Calculated properties

When magnesium orthostannate in Imma is calculated with r²SCAN+rVV10, the B_0 is 147 GPa.